In$_{4}$Te$_{2}$SeS (space group #8), isolated sheet, N = 2 layers by rev-vdW-DF2 (remark: doubtful) => ionization energy 5.20 eV
Sn$_{2}$GeSeTe$_{2}$ (space group #8) by PET-MAD-S 1.6 (machine-learned potential) => compression modulus 27 GPa
WSSe (space group #160), isolated sheet, N = 3 layers by PBE+D3(BJ) => cleavage energy 0.65 J/m^2
SnTaZrSe$_{6}$, isolated sheet by PBEsol => WF 5.41 eV
V$_{2}$CSi (11-20) (space group #166), 4.3 Å thick by PET-OMAD-S (machine-learned potential) => E$_{surf}$ 2.66 J/m^2
ordered In$_{0.5}$Ga$_{0.5}$ (110) (space group #221), 10.0 Å thick by PBE => WF 3.81 eV
ZnCdSSe (11-20) (space group #160), 6.0 Å thick by PBEsol => mean nearest-neighbour (NN) spacing 2.372 Å, extent of the slab's atomic coordinates along the surface normal 4.647 Å, minimum nearest-neighbour distance 2.273 Å
Mg2ZnO3 (space group P-3m1), (11-20) surface, 7.5 Å film by PBEsol => electron affinity χ 3.45 eV
ordered SrCl$_{1.5}$I$_{0.5}$ (space group #187) by r²SCAN => ΔE$_{f}$ -2.42 eV per atom
Li$_{4}$TeSeO$_{8}$ (space group #38) by PBE+D3(BJ) => effective mass of electrons 0.71 m_0
HfZr2TiO8 (space group P-42m) by PBEsol => computed max. energy gap near E$_{F}$ 3.394 eV, computed gap between the highest occupied and lowest unoccupied levels 3.394 eV
monoclinic Sb2SSeTe (space group P21/m), (010) slab, t_film = 8.1 Å by r²SCAN => computed minimum direct energy gap 1.548 eV
Ta$_{2}$PdS$_{4}$Se$_{2}$ (space group #8), Hf incorporated on the Ta sublattice (Hf$_\text{Ta}$) (next to 3 S and 4 Se), dopant: Hf, 16.7% by PBE+D3(BJ) => unit-cell parameter a 11.86 Å, unit-cell edge length b 3.288 Å, length of lattice vector c 10.18 Å, average distance from the impurity site to the 7 nearest atoms 2.635 Å, relative change in volume per atom 1.060 %
HfTi$_{2}$CN$_{2}$ (space group #44) by PBEsol => unit-cell parameter a 3.080 Å, unit-cell edge length b 4.337 Å, length of lattice vector c 9.247 Å, crystallographic density D$_{x}$ 8.448 g/cc, mean nearest-neighbour (NN) spacing 2.134 Å, minimum nearest-neighbour distance 2.109 Å
TaTiSi$_{4}$ (space group #12) by LAK => DOS near E$_{F}$ (about ±0.4 eV) 0.370 states/eV per atom
In3GaP2As2 (space group Cm), (010) surface, 4.2 Å film by MS2 (remark: doubtful: it includes the strain energy of another functional's geometry) => E$_{surf}$ 0.53 J/m^2